Calculated properties

Task: estimate the r2SCAN ΔSCF energy and orbital transition dipole, with a fixed refractive index result for hexagonal boron nitride doped with carbon at the B(0,0) and N(-1,-2) sites under an applied strain of (+2, +2)%.
Answer: radiative lifetime 15.6 ns

Q: What does ΔSCF r2SCAN with transition dipole from the orbitals give for NV (q = −1) in diamond in the strain state (−0.28%, −0.28%, +0.14%)?
A: The radiative lifetime is 19.6 ns.

Q: What does ΔSCF r2SCAN with transition dipole from the orbitals give for neutral OV in zinc-blende SiC at a lattice strain of (+0.15, +0.15, −2)%?
A: The radiative lifetime is 30.2 ns.